DFT results

rock salt calcium sulphide; diffusion Monte Carlo on cohesion (with LDA's fixed nodes, against r2SCAN); correction by diffusion Monte Carlo to the cohesive energy -0.14 eV per atom
RuV2O7 [#14]; r2SCAN+rVV10; energy of formation -2.10 eV/atom
CuMnTeS [#156], transition: Néel; r2SCAN fit to orders; Curie-Weiss temperature by the fit to orders -428 K
BaTi2Se5 [#11]; r2SCAN; volume 26.2 Å³/atom
Hf6Ge [#8]; r2SCAN; energy of formation -0.26 eV/atom
TaVWCrAgAl [#99]; r2SCAN; density 10.66 g/cm³; energy above competing phases 123 meV/atom; cohesive energy 5.13 eV/atom; states at Fermi level 0.53 per eV per atom
Co2PdBi2 [#139]; r2SCAN; energy of formation 0.27 eV/atom
NbV5C3 [#12]; r2SCAN+DMFT at 600 K with a fixed double counting, paramagnetic; paramagnet's gap by DMFT 0.0 eV; mass enhancement by DMFT 1.23; electronic heat capacity coefficient γ by DMFT, per formula unit 16.0 mJ/(mol K²); instantaneous local moment by DMFT 1.81 μB; lasting local moment by DMFT 0.18 μB
Y7Zn2H10 [#139], (109) surface plane; r2SCAN; surface energy 1.04 J/m2
Ba3SnTe [#62]; r2SCAN; net moment 0.00 μB/atom
In2IrO5 [#2]; r2SCAN; energy of formation -1.34 eV/atom
Be13Si3B6C2 [P-4m2], (100) surface; r2SCAN; surface energy 1.84 J/m2